Calculated properties

Cu substituting for Si at the Σ13 (510)[001] symmetric tilt grain boundary in diamond-cubic Si, charge 0, one solute atom per 1.51 nm² / DD-PBE0 (remark: not checked against measurements) / minimum segregation energy over all sites, relative to a substitutional site in bulk Si (negative if bound) -0.85 eV
gaseous CF3NF2, name: pentafluoromethylamine / r2SCAN-D4//ωB97X-D3(BJ) (remark: this method's mean absolute error is over its lab check's limit) / vertical IE 12.05 eV
elementary step SiH4* → SiH3* + H* at the Co/Si-terminated (100) surface of CoSi / rev-vdW-DF2 (remark: the saddle has no imaginary mode on a rigid slab; it probably has a faster way to split; the saddle is mainly another motion than the bond's breaking) / breaking Si-H bond distance at the TS 1.93 Å / Bader charge on the adsorbate in the transition state (net) -0.07 e / zero-point energy correction to the forward activation energy -0.03 eV
C [Fd-3m], Be migration by the interstitial mechanism, path: the lowest for long-range travel, charge +2 / r2SCAN / diffusion energy barrier 1.35 eV
Si(CH3)3 on Co(0001) / rev-vdW-DF2 (remark: this method missed its lab check) / formation energy relative to CH4(g), SiH4(g) and H2(g) -0.18 eV
4H-silicon carbide, W atom occupying a Si lattice site, 4H polytype, charge +1, spin 1/2, on the quasi-cubic site of Si, about Cs symmetry, nucleus: Si with 4 C at 1.87 to 1.91 Å, 3.06 Å from the atom with the most spin, mean of 2 alike / r2SCAN on HSE06 geometries / site spin magnetisation (Voronoi-cell integration) 0.006 electrons
MoO(OH)Cl2 on Si-terminated Mo5Si3(110) / RPBE//rev-vdW-DF2 (remark: the same calculation in rev-vdW-DF2 missed its lab check; a bond is so stretched that an adsorbate may be little more than its pieces; some starts fell apart, so it may be short-lived) / ΔE_form (ref. Mo(s), HCl(g), H2O(g), H2(g)) -2.31 eV
the reaction SiI2N(C(CH3)(NCH(CH3)2))(CH(CH3)2)* → SiIN(C(CH3)(NCH(CH3)2))(CH(CH3)2)* + I* on Ni-terminated δ-Ni2Si(100) (axes b < a < c) / harmonic transition-state theory on optB88-vdW//rev-vdW-DF2 (remark: the same calculation in rev-vdW-DF2 missed its lab check on barriers) / log10 k_f(200 °C) in s⁻¹ 10.2 / log10 k_f(300 °C) in s⁻¹ 10.5 / log10 k_f(400 °C) in s⁻¹ 10.8 / log10 k_b (s⁻¹ per site, unit coverages) at 300 °C 1.1
clean Si(001)-(2×1) with one top-layer Ga neighbour that is not bonded to the reaction site, at the nearest like site, reaction SiH2Cl2(g) → SiHCl2* + H* (dissociative adsorption) at the two atoms of one dimer (bare Si and bare Si), 2.36 nm² cell / HSE06-D3(BJ)//r2SCAN+rVV10 (remark: not checked against measurements) / precursor-state adsorption energy before reaction (negative = bound) -0.77 eV / reaction energy from separated reactants to product -2.54 eV
gas-phase dissociation InMeEt⁺ → InMe⁺ + C2H5 / ωB97M-V//ωB97X-D3(BJ) (remark: not checked against measurements) / ΔE_diss(0 K) 2.55 eV
clean copper (100) surface, ordered monolayer of the amine C18H39N (R-NH2 → RNH2*, R = octadecyl) / r2SCAN+rVV10 on rev-vdW-DF2 geometries (remark: this kind of calculation missed its lab check; at one density or more, not every molecule is bonded to the surface) / SAM packing density with the lowest energy per adsorbate (3.94 vs 4.51 vs 5.26) 3.94 molecules/nm²
alpha-quartz silicon dioxide, B atom occupying a Si lattice site neighboring a H interstitial, charge -1, spin 1/2, about C1 symmetry, nucleus: O with 1 B at 1.47 Å and 1 Si at 1.58 Å, 2.35 Å from the atom with the most spin / HSE06 (remark: this charge is never the stable one) / isotropic hyperfine parameter a for ¹⁷O -6.54 MHz / electron–nuclear dipolar coupling constant T for ¹⁷O (A∥ = A_iso + 2T) -6.24 MHz / ¹⁷O quadrupolar coupling constant C_Q -6.27 MHz / electric field gradient asymmetry parameter 0.17 / site spin magnetisation (Voronoi-cell integration) 0.031 electrons / net s-electron spin within the atom's projector augmented-wave sphere 0.001 electrons
polar orthorhombic (Pca21) ZrO2 with Al on 6.25% of the cation sites and compensating vacancies on 1.56% of the O sites, clamped to the polar phase's (001) plane at -2% biaxial strain, in its own lowest orientation, one quasi-random Zr30Al2O63 cell / r2SCAN+rVV10 (remark: not checked against measurements) / energy relative to the polar orthorhombic Pca2_1 film -18.0 meV per formula unit
hydroxylated α-Al2O3(0001), with 15.3 bridging OH per nm², band of the symmetric C-H stretch of CH3 bonded to Si (3 modes per cell) at the reacting site after the step O-H* + SiMe3(NMe2) → O-SiMe3* + HNMe2, 1.4 nm² cell / r2SCAN+rVV10 (remark: the product may have lower forms) / ⟨d⟩ of the stretching bonds 1.095 Å / axial component of the bond's Cartesian interatomic force constant 29.8 eV/Å²
reaction Cu(hfac)2* → Cu(CF3C(O)CC(CF3)O)(hfac)* + H* on Al-terminated θ-CuAl2(001) precovered with 21.9 Cu per nm², 1.83 nm² cell, hfac: hexafluoroacetylacetonate / r2SCAN+rVV10//rev-vdW-DF2 (remark: the same calculation in rev-vdW-DF2 missed its lab check on clean surfaces' barriers; the surface itself rearranges; counts from the reactant's rearranged layer; the layer is metastable) / E_TS relative to the gas-phase reactant -2.48 eV
zinc-blende SiGe [F-43m], interstitial Si, an ordered alloy, charge -1, spin 1/2, about C1 symmetry, nucleus: Si with 4 Si at 2.35 to 2.46 Å and 1 Ge at 2.53 Å, part of the defect, 2.53 Å from the atom with the most spin / HSE06 (remark: the state is in doubt; probably depends on the cell's size; the isotropic part lacks core polarization) / ²⁹Si isotropic hf coupling (A_xx + A_yy + A_zz)/3 27.2 MHz / ²⁹Si anisotropic HFCC A_aniso (A∥ = A_iso + 2A_aniso) 0.73 MHz
the aqueous reaction H2O + GeH(GeH3)(SiH3)2 → GeH(OH)(GeH3)(SiH3) + SiH4, undissociated molecules at 1 mol/L in pure water, no explicit solvent / r2SCAN-D4/SMD//B3LYP-D4 (remark: checked against only a few measurements) / ΔG of reaction (25 °C) 7.3 kJ/mol
isolated Sc⁰–Zn⁰ atom pair, lowest electronic state found, relative to the separate atoms / scalar-relativistic ωB97M-V (remark: not checked against measurements) / interatomic potential at 1.1 Å 57.46 eV / interatomic potential at 1.2 Å 38.23 eV / interatomic potential at 1.3 Å 25.97 eV / interatomic potential at 1.4 Å 18.03 eV / interatomic potential at 1.5 Å 12.66 eV / interatomic potential at 1.6 Å 9.023 eV
bare Ir(111) surface, surface Ir atom (bonded to 9 Ir, and to C of the adsorbate; 0.1 Å above the adsorbate-free surface's top heavy atom) beside intact adsorbed HCHO, coverage 0.98 per nm² / RPBE ΔSCF on r2SCAN+rVV10 geometries (remark: at best metastable, as a reacted form is lower) / BE(Ir 4f7/2) relative to the Fermi edge with single-line experimental calibration 60.47 eV / Ir 4f7/2 binding energy shift relative to the substrate peak -0.33 eV
180° domain wall on the (10-10) plane in wurtzite Al0.667Sc0.167Y0.167N, the zigzag inversion boundary IDB*, one random arrangement of 216 sites / r2SCAN on r2SCAN+rVV10 geometries (remark: not checked against measurements) / E_DW 150 mJ/m² / mean areal energy barrier for flat-wall motion over one step 376 mJ/m²
ZnInGaO4 (indium gallium zinc oxide) [R3m], Ge atom occupying a Ga lattice site, ordered model, charge +1, no free-carrier scattering, 1e20 defects/cm³, averaged over directions / PBEsol (partly with r2SCAN force constants) + T-matrix and Boltzmann transport (remark: the same calculation in r2SCAN missed its lab check on dopants that give free carriers; the defect's scattering is probably a little low; the real, disordered material conducts heat much less well) / phonon heat conductivity at a temperature of 200 K 39.5 W/(m·K) / phonon heat conductivity at a temperature of 400 K 15.9 W/(m·K) / phonon heat conductivity at a temperature of 600 K 9.90 W/(m·K)
gaseous SiMeI3⁻, doublet, anion of: triiodo(methyl)silane / ωB97X-D3(BJ) / widest angle at silicon between two Si–I bonds 143 deg
amorphous In-Ga-Zn-O (In:Ga:Zn = 1:3:2), Zn atom (with a share of the trapped electrons; neighbours O at 1.99, 2.08 and 2.16 Å; nearest metal Ga at 2.52 Å; 1.64 Å from the defect) at an O vacancy (charge 0; the missing O was bonded to 1 In, 1 Ga and 1 Zn; nearest metals Ga at 1.4 Å, Zn at 1.6 Å, In at 2.4 Å, Ga at 3.1 Å and In at 3.4 Å) / LAK on r2SCAN geometries (remark: such values missed their lab check; a learned potential made the glass) / ⁶⁷Zn C_Q -20.6 MHz / quadrupolar asymmetry parameter η_Q 0.55
fluorine-terminated m-HfO2(-111) with a F surface density of 18.3 nm⁻², ligand transfer F* + GaCl3 → Cl* + GaFCl2, which hands Cl to a top Hf atom (originally bonded to 5 F and 3 O), 1.31 nm² cell / RPBE//r2SCAN+rVV10 (remark: not checked against measurements; other bonds change too; the starting site has a lower form; the surface is metastable, as it has a lower form) / ΔE_rxn (separated reactants → separated products) 0.89 eV / reaction energy from the separated reactants to the adsorbed products, before desorption 1.02 eV / desorption energy (E_des) of the gas-phase product -0.13 eV
displacement of 2 H2O from aqueous [La(H2O)9]³⁺ by one C6H4O2²⁻ ion to form [La(C6H4O2)(H2O)7]⁺, ligand, in any protonation state: catecholate / r2SCAN-D4/SMD//B3LYP-D4 with no outer waters (remark: the same calculation in ωB97M-V/SMD missed its lab check; the method's mean absolute error on like measurements is 8.8 log units) / log10 of the association constant at 25 °C 20.3
a-In-Ga-Zn-O (In:Ga:Zn = 2:1:1) containing an O_i defect, at a site where it rests at charge 0 as a peroxide ion, with O bonded to Ga at 1.87 Å, In at 2.22 Å, and O bonded to Zn at 2.12 Å, In at 2.13 Å, In at 2.50 Å, Fermi level at the conduction band minimum, against ½O2 / r2SCAN (remark: a learned potential made the glass; not checked against measurements, and a related check on crystals missed; one site in one model; includes a lasting rearrangement of the glass) / energy of formation for charge state -2 -0.60 eV
cubic boron nitride, Al interstitial, charge +3 / HSE06 / smallest eigenvalue of the on-site force-constant matrix of Al 36.7 eV/Å² / middle eigenvalue of the on-site force-constant matrix of Al 36.7 eV/Å² / largest eigenvalue of the on-site force-constant matrix of Al 43.3 eV/Å²
the gas-phase dissociative ionization e⁻ + CF3SF5 → SF4CF3⁺ (as loosely held pieces) + F + 2 e⁻, parent molecule: trifluoromethylsulfur pentafluoride / ωB97M-V//ωB97X-D3(BJ) (remark: not checked against measurements) / thermochemical onset at 0 K 10.90 eV
amorphous In-Ga-Zn oxide (In:Ga:Zn = 3:1:1), O atom (bonded to 1 In, 1 Ga and 2 Zn; 2.77 Å from the defect) at an O vacancy holding one H (charge -1; as H on metal; the missing O was bonded to 2 In and 1 Zn; nearest metals Ga at 1.1 Å, Zn at 1.8 Å, Zn at 2.0 Å, In at 3.3 Å and Zn at 3.4 Å) / r2SCAN (remark: not checked against measurements; a learned potential made the glass; it may ionize in a larger cell; metals trap two of the electrons, and in HSE06 such forms are almost never as stable as charge +1; without the cell's charged background, about 0.2 eV higher per unit of positive charge; with the core hole its sign may differ) / O 1s XPS binding energy shift (initial-state approximation) referenced to the mean of all O sites in the defect-free film 0.30 eV / initial-state ΔBE(O 1s) vs. the same atom without the defect -0.17 eV
interstitial O in non-crystalline In2O3, at a site where it rests at charge 0 as a peroxide ion, with O bonded to In at 2.20 Å, In at 2.49 Å, In at 2.58 Å, In at 2.65 Å, and O bonded to In at 2.21 Å, In at 2.27 Å, In at 2.31 Å, Fermi level at the conduction band minimum, against ½O2 / HISS (remark: a learned potential made the glass; not checked against measurements, and a related check on crystals missed; one site in one model) / energy of formation for charge state 0 0.82 eV / energy of formation for charge state -2 -0.10 eV
antipolar orthorhombic (Pbca) HfO2 with uncompensated vacancies on 4.69% of the O sites, stress-free, Hf32O61 cell / LDA (remark: not checked against measurements) / smallest pseudocubic lattice constant 4.943 Å / middle pseudocubic lattice parameter 4.967 Å / largest pseudocubic lattice parameter 5.181 Å
gaseous ZrFCl⁻, doublet, anion of: chlorofluorozirconium / B2GP-PLYP-D3(BJ)//ωB97X-D3(BJ) (remark: a ground state's spin is unsure) / electronic energy of the quartet relative to the doublet 0.44 eV